Simulation summary

- Al occupying Cu sites at the (211) twin boundary of θ-CuAl$_2$, substituting on the most compressed Cu site, one antisite atom per 0.74 nm²: r²SCAN (remark: not checked against measurements) segregation energy E$_{seg}$ (zero: solute substituting in bulk CuAl$_2$, negative: bound) 0.08 eV